DFT results

Rb₃NdBi₂S₆ in C2/m was studied in r2SCAN+rVV10, where its volume equals 28.6 Å³/atom. Mg₄Mo₃O₁₂ in Pnma was studied in r2SCAN+U shifted to the HSE06 gap, where its refractive index at 589 nm (along a) equals 2.15, its refractive index at 589 nm (along b) equals 2.03 and its refractive index at 589 nm (along c) equals 2.14. NaAgNpCl6 in P-31c was studied in r2SCAN+U, where its nearest neighbours (Np–Cl) equals 2.62 Å, its nearest neighbours (Ag–Cl) equals 2.77 Å and its nearest neighbours (Na–Cl) equals 2.78 Å. Within r2SCAN+rVV10, TlIn₂Br₄ in C2/m is found to have a field gradient Vzz (Tl) of -11.9 ×10²¹ V/m² and a field gradient's asymmetry (Tl) of 0.21. Within HSE06, C₁₁H₁₅ClN₄O in P-1 is found to have a calculated band gap of 4.05 eV. Within r2SCAN+rVV10, C₂₀H₂₂O₄ in C2 is found to have a calculated least direct gap of 1.66 eV. Within r2SCAN+rVV10, K3SnGe2Br9 in P-3m1 is found to have a mean Bader basin volume (K) of 26.1 Å³, a mean Bader basin volume (Sn) of 21.5 Å³, a mean Bader basin volume (Ge) of 16.5 Å³ and a mean Bader basin volume (Br) of 41.0 Å³. SrCu2GeSe4 in Pmn21 was studied in r2SCAN+rVV10, where its volume equals 24.3 Å³/atom. YWN₂ in Pnma was studied in r2SCAN, where its permittivity at 633 nm (ε1) equals 9.1 and its permittivity at 633 nm (ε2) equals 8.9. La4Pd5Cu2 in P2/m was studied in r2SCAN, where its mean Bader basin volume (La) equals 21.8 Å³, its mean Bader basin volume (Pd) equals 23.8 Å³ and its mean Bader basin volume (Cu) equals 18.9 Å³. Within r2SCAN shifted to the HSE06 gap, K2CuP2O7 in P-421m is found to have a refractive index at long wavelengths of 1.57, an electronic permittivity of 2.47, a refractive index at 589 nm of 1.59, a birefringence at long wavelengths of 0.061, a birefringence at 589 nm of 0.081 and a Abbe number of 30. Within r2SCAN+U+rVV10 shifted to the HSE06 gap, AgNiCl₄ in P2/m is found to have a refractive index at 589 nm (at 24° from a) of 1.26, a refractive index at 589 nm (at 48° from c) of 1.56 and a refractive index at 589 nm (along b) of 2.22. Within HSE06, Rb3AgF8 in P63mc is found to have a calculated band gap of 0.00 eV. Sr₅Pd₂Bi₅ in C2/m was studied in r2SCAN+rVV10, where its elastic constant (C44) equals 20.2 GPa, its elastic constant (C55) equals 22.1 GPa, its elastic constant (C66) equals 27.2 GPa, its elastic constant (C15) equals 10.9 GPa, its elastic constant (C25) equals 0.6 GPa and its elastic constant (C35) equals 6.5 GPa. Ra₂ThS₄ in Pbam was studied in r2SCAN, where its r2SCAN gap without the coupling equals 2.98 eV. Within r2SCAN, Ti₂NbP in Pnma is found to have a colour CIELAB (L*) of 79, a colour CIELAB (a*) of 1, a colour CIELAB (b*) of 0.00 and a colour CIELAB (C*) of 1.